Calculated properties

According to GGA-PBE, GeSi5C5Sn (space group R3) (+2% biaxial strain in the (0001) plane, other dimensions held) has an average nearest-neighbor distance of 1.985 Å, a d_min(Sn–first shell) of 2.233 Å and a longest Sn bond length in the first coordination shell of 2.306 Å.
At the GGA-PBE level, HfTi2VO8 (space group Pmmm) ([001] axis strained by +2%, remaining dimensions unchanged) shows an average nearest-neighbor distance of 1.975 Å, a d_min(O–first shell) of 1.927 Å and a longest O bond length in the first coordination shell of 2.114 Å.
At the r2SCAN meta-GGA level, TiAl (space group Cmcm) (on the lattice of HfAl) shows an average nearest-neighbor distance of 2.743 Å and an average Ti-site bond length (13 nearest neighbors) of 3.063 Å.
According to GGA-PBEsol, Mg4TeO7 (space group F-43m) (-3.6% (001) biaxial strain, out-of-plane dimension fixed) has an average nearest-neighbor distance of 1.873 Å, a d_min(Te–first shell) of 1.935 Å and a longest Te bond length in the first coordination shell of 1.937 Å.
According to r2SCAN meta-GGA, AgAu2Sn (space group Pmm2) ([010] axis strained by +3.6%, remaining dimensions unchanged) has an average nearest-neighbor distance of 2.946 Å, a d_min(Ag–first shell) of 2.941 Å and a longest Ag bond length in the first coordination shell of 3.075 Å.
According to GGA-PBE, Ba3SrO4 (space group Pm-3m) ([001] axis strained by +4.5%, remaining dimensions unchanged) has an average nearest-neighbor distance of 2.742 Å, a d_min(O–first shell) of 2.742 Å and a longest O bond length in the first coordination shell of 2.866 Å.
At the GGA-PBEsol level, Rb3Ge3Br2ClI6 (space group Cm) (+1.5% (001) biaxial strain, out-of-plane dimension fixed) shows an average nearest-neighbor distance of 2.882 Å, a d_min(Br–first shell) of 2.516 Å and a longest Br bond length in the first coordination shell of 2.540 Å.
At the GGA-PBEsol level, an ultrathin sheet of W2S3Se (lattice fixed to that of Ti2S3Se) shows an average nearest-neighbor distance of 2.448 Å, a vertical distance between the top and bottom atoms of 3.189 Å and an average W-site bond length (6 nearest neighbors) of 2.463 Å.
At the GGA-PBE level, RuRh (space group C2/m) (+1.6% (100) biaxial strain, out-of-plane dimension fixed) shows an average nearest-neighbor distance of 2.694 Å, a d_min(Ru–first shell) of 2.686 Å and a longest Ru bond length in the first coordination shell of 2.776 Å.
According to GGA-PBEsol, WRe (space group Cmmm) (+2% (100) biaxial strain, out-of-plane dimension fixed) has an average nearest-neighbor distance of 2.730 Å, a d_min(W–first shell) of 2.730 Å and a longest W bond length in the first coordination shell of 2.747 Å.
According to DFT-LDA, RhCo3Ni4Al8 (space group P4/mmm) ([110], [001] shear strain component = +0.75%) has an average nearest-neighbor distance of 2.438 Å, a d_min(Rh–first shell) of 2.530 Å and a longest Rh bond length in the first coordination shell of 2.983 Å.
At the GGA-PBE level, high-temperature clinoenstatite (MgSiO3) (space group C2/c) ([100] axis strained by +1%, remaining dimensions unchanged) shows an average nearest-neighbor distance of 1.713 Å, a d_min(O–first shell) of 1.610 Å and a longest O bond length in the first coordination shell of 1.683 Å.
According to GGA-PBEsol, an ultrathin sheet of InBiSb4Se6Te3 (in-plane strain: +1.2%, biaxial) has an average nearest-neighbor distance of 2.834 Å, a vertical distance between the top and bottom atoms of 7.075 Å, a d_min(In–first shell) of 2.712 Å and a longest In bond length in the first coordination shell of 2.717 Å.
At the GGA-PBEsol level, Nb2CN (space group Cmmm) ([010], [001] shear strain component = +0.75%) shows an average nearest-neighbor distance of 2.176 Å, a d_min(Nb–first shell) of 2.137 Å and a longest Nb bond length in the first coordination shell of 2.272 Å.
At the DFT-LDA level, Cu2ZnGeSe4 (space group I-4) (-4.5% (100) biaxial strain, out-of-plane dimension fixed) shows an average nearest-neighbor distance of 2.289 Å, a d_min(Ge–first shell) of 2.336 Å and a longest Ge bond length in the first coordination shell of 2.336 Å.
According to GGA-PBE, Ba2TiRuO6 (space group Fm-3m) ([110], [001] shear strain component = +4.5%) has an average nearest-neighbor distance of 2.163 Å, a d_min(Ba–first shell) of 2.799 Å and a longest Ba bond length in the first coordination shell of 2.891 Å.
At the GGA-PBEsol level, La7Ni3 (space group P63mc) ([11-20], [0001] shear strain component = +3%) shows an average nearest-neighbor distance of 2.806 Å, a d_min(La–first shell) of 2.764 Å and a longest La bond length in the first coordination shell of 3.088 Å.
At the GGA-PBEsol level, Zr2CN (space group R-3m) (+1% (0001) biaxial strain, out-of-plane dimension fixed) shows an average nearest-neighbor distance of 2.321 Å, a d_min(N–first shell) of 2.329 Å and a longest N bond length in the first coordination shell of 2.329 Å.
At the GGA-PBEsol level, TiSi3O8 (space group Cmmm) (lattice fixed to that of GeSi3O8) shows an average nearest-neighbor distance of 1.782 Å and an average Ti-site bond length (6 nearest neighbors) of 1.903 Å.
At the GGA-PBEsol level, In2GaAlO6 (space group R3) (+1.5% (11-20) biaxial strain, out-of-plane dimension fixed) shows an average nearest-neighbor distance of 1.970 Å, a d_min(Al–first shell) of 1.900 Å and a longest Al bond length in the first coordination shell of 2.033 Å.
At the PBE+D3(BJ) level, TiSnP2I2 (space group Pm) (on the lattice of HfSnP2I2) shows an average nearest-neighbor distance of 2.630 Å and an average Ti-site bond length (8 nearest neighbors) of 2.822 Å.
According to GGA-PBEsol, BaBiO2Br (space group I4mm) ([110] axis strained by +2%, remaining dimensions unchanged) has an average nearest-neighbor distance of 2.552 Å, a d_min(Bi–first shell) of 2.253 Å and a longest Bi bond length in the first coordination shell of 2.253 Å.
At the GGA-PBE level, a sheet of InCr2FeO4Br4 (remark: not the ground state) shows an average nearest-neighbor distance of 2.203 Å, a vertical distance between the top and bottom atoms of 5.600 Å, a unit-cell edge length a of 3.903 Å, a unit-cell parameter b of 6.898 Å and an average Br-site bond length (2 nearest neighbors) of 2.557 Å.
According to GGA-PBE, a sheet of Sn2Se3Te (on the lattice of W2Se3Te) has an average nearest-neighbor distance of 2.692 Å, a vertical distance between the top and bottom atoms of 5.215 Å and an average Sn-site bond length (6 nearest neighbors) of 3.045 Å.